Simulation summary

DFT (r2SCAN) predicts that the H–F complex (H<sub>i</sub>–F<sub>O</sub>) in HZO (space group Pc) (ferroelectric orthorhombic phase with alternating (001) planes of Hf and Zr, q = 0, at the O site neighboring 2 Zr at 2.04–2.16 Å and 1 Hf at 2.13 Å) (remark: such values missed their lab check) has an initial-state O 1s core-level binding energy shift relative to the pristine crystal for an atom 2.4 Å from the defect center of 0.19 eV, an average change in oxygen 1s binding energy from its perfect-crystal value for 2 atoms 2.7 Å from the defect center (initial-state approximation) of 0.15 eV, an average change in oxygen 1s binding energy from its perfect-crystal value for 2 atoms 2.8 Å from the defect center (initial-state approximation) of 0.05 eV, an initial-state O 1s core-level binding energy shift relative to the pristine crystal for an atom 3.0 Å from the defect center of -0.20 eV, an initial-state O 1s ΔBE referenced to the defect-free host (1 atom, distance to defect center 3.2 Å, algebraic minimum over 2 nonequivalent sites at that distance) of -0.08 eV and an initial-state chemical shift of the oxygen 1s binding energy, referenced to the perfect lattice, for the atom with the higher value of 2 distinct kinds lying 3.2 Å from the centre of the defect of 0.07 eV.
DFT (r2SCAN) predicts that B on Si's site next to Zr on Si's site in α-quartz SiO2 (space group P3221) (charge -1) (remark: such values missed their lab check) has an initial-state O 1s core-level binding energy shift relative to the pristine crystal for an atom 0.7 Å from the defect center of -2.15 eV, an initial-state O 1s core-level binding energy shift relative to the pristine crystal for an atom 2.0 Å from the defect center of -1.84 eV, an initial-state O 1s core-level binding energy shift relative to the pristine crystal for an atom 2.5 Å from the defect center of -1.95 eV, an initial-state O 1s ΔBE referenced to the defect-free host (1 atom, distance to defect center 2.6 Å, algebraic minimum over 2 nonequivalent sites at that distance) of -1.92 eV, an initial-state chemical shift of the oxygen 1s binding energy, referenced to the perfect lattice, for the atom with the higher value of 2 distinct kinds lying 2.6 Å from the centre of the defect of -1.35 eV and an initial-state O 1s core-level binding energy shift relative to the pristine crystal for an atom 2.9 Å from the defect center of -1.36 eV.
DFT (r2SCAN) predicts that a Na dopant on an Al site (Na<sub>Al</sub>) in alpha-alumina (in the q = -2 charge state) (remark: such values missed their lab check) has an average change in oxygen 1s binding energy from its perfect-crystal value for 3 atoms 2.0 Å from the defect center (initial-state approximation) of -1.97 eV, an average change in oxygen 1s binding energy from its perfect-crystal value for 3 atoms 2.2 Å from the defect center (initial-state approximation) of -1.70 eV, an average change in oxygen 1s binding energy from its perfect-crystal value for 2 atoms 3.2 Å from the defect center (initial-state approximation) of -0.75 eV and an initial-state O 1s core-level binding energy shift relative to the pristine crystal for an atom 4.2 Å from the defect center of -0.99 eV.
DFT (r2SCAN) gives the H–vacancy complex (H<sub>i</sub>–v<sub>Ga</sub>) in beta-gallium oxide (defect charge -2, 4-fold, 4-fold and 4-fold Ga sites with respective Ga–O distances of 1.84–1.87, 1.84–1.87 and 1.84–1.87 Å) (remark: such values missed their lab check) an average change in oxygen 1s binding energy from its perfect-crystal value for 2 atoms 3.8 Å from the defect center (initial-state approximation) of -1.12 eV, an initial-state O 1s core-level binding energy shift relative to the pristine crystal for an atom 4.3 Å from the defect center of -0.01 eV and an initial-state O 1s core-level binding energy shift relative to the pristine crystal for an atom 5.5 Å from the defect center of -1.90 eV.
DFT (r2SCAN) gives interstitial H next to interstitial N in monoclinic HfO2 (space group P21/c) (charge +2) (remark: such values missed their lab check) an initial-state O 1s core-level binding energy shift relative to the pristine crystal for an atom 1.6 Å from the defect center of 3.12 eV, an initial-state O 1s core-level binding energy shift relative to the pristine crystal for an atom 1.7 Å from the defect center of 3.09 eV, an initial-state O 1s ΔBE referenced to the defect-free host (1 atom, distance to defect center 2.2 Å, algebraic minimum over 2 nonequivalent sites at that distance) of 0.32 eV, an initial-state chemical shift of the oxygen 1s binding energy, referenced to the perfect lattice, for the atom with the higher value of 2 distinct kinds lying 2.2 Å from the centre of the defect of 0.46 eV, an initial-state O 1s core-level binding energy shift relative to the pristine crystal for an atom 2.5 Å from the defect center of 0.52 eV and an initial-state O 1s ΔBE referenced to the defect-free host (1 atom, distance to defect center 2.9 Å, algebraic minimum over 2 nonequivalent sites at that distance) of 0.26 eV.
DFT (r2SCAN) predicts that N on O's site next to Sn on Ga's site in InGaZnO4 (space group P2/m) (Ga and Zn ordered in rows, charge 0, on the O site with 2 Ga at 1.88 to 2.15 Å and 2 Zn at 1.97 Å) (remark: such values missed their lab check) has an initial-state O 1s core-level binding energy shift relative to the pristine crystal for an atom 2.2 Å from the defect center of -0.21 eV, an average change in oxygen 1s binding energy from its perfect-crystal value for 2 atoms 2.3 Å from the defect center (initial-state approximation) of -0.01 eV, an initial-state O 1s core-level binding energy shift relative to the pristine crystal for an atom 3.1 Å from the defect center of 0.28 eV, an average change in oxygen 1s binding energy from its perfect-crystal value for 2 atoms 3.4 Å from the defect center (initial-state approximation) of -0.01 eV, an average change in oxygen 1s binding energy from its perfect-crystal value for 2 atoms 3.5 Å from the defect center (initial-state approximation) of -0.05 eV and an initial-state O 1s core-level binding energy shift relative to the pristine crystal for an atom 3.9 Å from the defect center of 0.03 eV.
DFT (r2SCAN) gives a Rh dopant on a Zr site (Rh<sub>Zr</sub>) in monoclinic zirconia (space group P2<sub>1</sub>/c) (in the q = -1 charge state) (remark: such values missed their lab check) an initial-state O 1s core-level binding energy shift relative to the pristine crystal for an atom 2.9 Å from the defect center of -0.81 eV, an initial-state O 1s core-level binding energy shift relative to the pristine crystal for an atom 3.4 Å from the defect center of -0.14 eV, an initial-state O 1s core-level binding energy shift relative to the pristine crystal for an atom 3.7 Å from the defect center of -0.13 eV and an initial-state O 1s core-level binding energy shift relative to the pristine crystal for an atom 5.3 Å from the defect center of -0.25 eV.